First-principles data

wolframite-type MgWO4 (space group P2/c), +1.6% biaxial strain in the (100) plane, other dimensions held; AM05 (remark: doubtful: the differences between the cells may be largely numerical noise or rounding); electron effective mass: 2.29 m0
Y3In5N8 (space group No. 35), -1.2% (001) biaxial strain; LDA; electron effective mass: 0.19 m0